Q: What does DFT-PBE give for a V_Li⁰ center in α-lithium gallate (pure-element reservoirs, 28-atom supercell) (remark: doubtful: it includes the strain energy of another functional's geometry)?
A: The E_form is 4.9 eV.

Task: estimate the rev-vdW-DF2 result for a neutral Ti interstitial in TiSn2S4Se2 (P3m1) (36-atom cell, from the pure elements).
Answer: E_form -2.0 eV

Q: What does DFT-PBEsol give for a V_Mg⁰ center in ordered Mg₀.₅Cd₀.₅Se (I-42d) (pure-element reservoirs, 32-atom supercell)?
A: The E_form is 4.9 eV.

Task: estimate the PBE+D4 result for a V_Ga⁰ center (next to 1 Ga and 3 Se) in ordered In₀.₅Ga₀.₅Se₀.₅Te₀.₅ (P3m1) (pure-element reservoirs, 32-atom supercell) (remark: doubtful: it includes the strain energy of another functional's geometry).
Answer: E_form 2.0 eV

Task: estimate the DFT-PBEsol result for a Sn_Ga⁰ center in SnGa₂Ag₉ (P-3) (pure-element reservoirs, 36-atom supercell).
Answer: E_form 0.0 eV

Task: estimate the DFT-PBE result for a neutral Pt vacancy in IrPtGeSi (Pmc21) (32-atom cell, from the pure elements) (remark: doubtful: it includes the strain energy of another functional's geometry).
Answer: E_form 1.9 eV

Task: estimate the DFT-PBE result for a Hᵢ⁰ center in Li₅SbO₅ (C2/m) (pure-element reservoirs, 44-atom supercell) (remark: doubtful: it includes the strain energy of another functional's geometry).
Answer: E_form 1.8 eV

Q: What does PET-MAD-S 1.6 (machine-learned potential) give for a V_In⁰ center (site 3 of 6) in In₆PAs₅ (Cm) (pure-element reservoirs, 36-atom supercell)?
A: The E_form is 3.9 eV.

Q: What does PBE+D3(BJ) give for a V_F⁰ center in Mg₃FCl₅ (P3m1) (pure-element reservoirs, 36-atom supercell)?
A: The E_form is 6.3 eV.

Task: estimate the DFT-PBE result for a neutral Ge-on-Se antisite in Ge2SSe (R3m) (28-atom cell, from the pure elements) (remark: doubtful: it includes the strain energy of another functional's geometry).
Answer: E_form 1.7 eV

Q: What does SevenNet-0 (machine-learned potential) give for a Bᵢ⁰ center in TaB (tantalum monoboride) (Cmcm) (28-atom supercell, Ta-rich conditions)?
A: The E_form is 3.1 eV.

Q: What does MACE-MPA-0 (machine-learned potential) give for a V_Ga⁰ center in ordered GaSb₀.₂₅As₀.₇₅ (P-43m) (pure-element reservoirs, 32-atom supercell)?
A: The E_form is 1.6 eV.

Task: estimate the DFT-PBEsol result for a V_N⁰ center (next to 1 Ge and 2 Si) in ordered Ge₀.₅Si₂.₅N₄ (I-4) (pure-element reservoirs, 28-atom supercell).
Answer: E_form 4.3 eV

Q: What does PET-OMat-S (machine-learned potential) give for a Liᵢ⁰ center in ordered K₀.₈Na₀.₂Cl (C2/m) (pure-element reservoirs, 30-atom supercell)?
A: The E_form is 0.5 eV.

Q: What does DFT-PBE give for a V_Cu⁰ center in stannite-type SnCdCu₂Te₄ (pure-element reservoirs, 32-atom supercell)?
A: The E_form is 0.4 eV.

Q: What does PET-OMAD-S (machine-learned potential) give for a V_Bi⁰ center (site 2 of 4) in ordered Bi₂PTe₂.₅Se₀.₅ (P3m1) (pure-element reservoirs, 36-atom supercell)?
A: The E_form is 1.0 eV.